crystal & symmetry & system & functional & result \\
\hline
Hf2Ti2SSe7 & P3m1 & neutral Ti-on-Hf antisite (next to 3 S and 3 Se), 36-atom cell & optB88-vdW & near-Fermi-level density of states (DOS, window half-width ≈ 0.4 eV) 0.330 states/eV per atom \\
Ni2SbTe3 & P-3m1 & - & HSE06 hybrid DFT & near-Fermi-level density of states (DOS, window half-width ≈ 0.4 eV) 0.405 states/eV per atom \\
orthorhombic Ge$_8$SiC & Imm2 & neutral vacant Ge site (Va$_\text{Ge}$) (site 7 of 8), periodic cell with 50 atoms & GFN1-xTB (tight binding) & near-Fermi-level density of states (DOS, window half-width ≈ 0.4 eV) 0.179 states/eV per atom \\
monoclinic Rb$_2$WF$_4$Cl$_2$ & C2/m & - & r2SCAN+D3(BJ) & near-Fermi-level density of states (DOS, window half-width ≈ 0.4 eV) 0.636 states/eV per atom \\
YScRhNi & F-43m & - & PBEsol+SOC & near-Fermi-level density of states (DOS, window half-width ≈ 0.4 eV) 0.619 states/eV per atom \\
NbO-type molybdenum mononitride & - & - & DFT (PBEsol) & near-Fermi-level density of states (DOS, window half-width ≈ 0.4 eV) 0.371 states/eV per atom \\
Sc2Mn2PbSi & Imma & - & r2SCAN meta-GGA & near-Fermi-level density of states (DOS, window half-width ≈ 0.4 eV) 0.550 states/eV per atom; spin polarization near E$_F$ -33.22 %; polycrystalline shear modulus in the Voigt-Reuss-Hill approximation 53.35 GPa; VRH-averaged elastic modulus E 132.0 GPa; maximum local spin moment 3.943 μB; ΔE$_{mix}$ vs. P4/nmm ScMnPb and P4/nmm ScMnSi 69.94 meV atom⁻¹ \\
HfTaFe4 & F-43m & - & r2SCAN meta-GGA & near-Fermi-level density of states (DOS, window half-width ≈ 0.4 eV) 0.684 states/eV per atom; spin polarization near E$_F$ 1.67 %; maximum local spin moment 2.393 μB \\
trigonal Ti$_5$NbC$_3$N$_3$ & P3m1 & neutral vacant Ti site (Va$_\text{Ti}$) (site 4 of 5), periodic cell with 48 atoms & r2SCAN+D3(BJ) & near-Fermi-level density of states (DOS, window half-width ≈ 0.4 eV) 0.299 states/eV per atom \\
SrRhAl4Si2 & P4/mmm & - & DFT (PBEsol) & near-Fermi-level density of states (DOS, window half-width ≈ 0.4 eV) 0.243 states/eV per atom \\
V4Al5Ga & P-1 & - & DFT (PBEsol) & near-Fermi-level density of states (DOS, window half-width ≈ 0.4 eV) 0.512 states/eV per atom; ΔE$_{mix}$ vs. C2/m V$_2$Al$_3$ and C2/m V$_2$Ga$_3$ -0.947 meV atom⁻¹ \\
trigonal Nb$_2$Pt$_3$S$_6$Se$_4$ & P3m1 & Ta-for-Nb substitution (Ta$_\text{Nb}$) (next to 6 S), 1 in every 6 substituted & optB88-vdW & near-Fermi-level density of states (DOS, window half-width ≈ 0.4 eV) 0.324 states/eV per atom \\
orthorhombic NbW$_2$CN$_2$ & Amm2 & - & LAK & near-Fermi-level density of states (DOS, window half-width ≈ 0.4 eV) 0.297 states/eV per atom \\
triclinic ordered Hf$_{2.5}$Zr$_{0.5}$Se$_4$ & P1 & - & r2SCAN meta-GGA & near-Fermi-level density of states (DOS, window half-width ≈ 0.4 eV) 0.445 states/eV per atom; ΔE$_{mix}$ vs. C2/m Zr$_3$Se$_4$ and C2/m Hf$_3$Se$_4$ -3.510 meV atom⁻¹ \\
monoclinic Nb-Mo-Al compound Nb$_6$Mo$_5$Al & C2/m & Sc-for-Nb substitution (Sc$_\text{Nb}$) (next to 2 Al, 6 Mo and 6 Nb), 1 in every 12 substituted & r2SCAN meta-GGA & near-Fermi-level density of states (DOS, window half-width ≈ 0.4 eV) 0.686 states/eV per atom \\
Y2Sc2Ge2N & I4/mmm & - & HSE06 hybrid DFT & near-Fermi-level density of states (DOS, window half-width ≈ 0.4 eV) 0.512 states/eV per atom \\